First-principles data

We ran r2SCAN on AlSb and found that its calculated smallest direct gap is 2.119 eV. Measurements on AlSb (F-43m) find a smallest direct gap of 2.22 eV (zincblende).
We ran r2SCAN+rVV10 on a two-dimensional (2D) nanosheet of GeSb$_2$SeTe$_3$ [R3m, no. 160] (1 ML) and found that its calculated smallest direct gap is 0.597 eV.
When the (10-10) surface of wurtzite CdSe [P63mc] (3.8 Å film) is calculated with HSE06, the calculated smallest direct gap is 2.621 eV. As measured, bulk CdSe (wurtzite, P63mc) has a band gap of 1.73 eV.
We ran HSE06@PBE on the (010) facet of AlB$_2$N$_3$ [Cm, no. 8] (7.9 Å thick film) and found that its calculated smallest direct gap is 3.633 eV.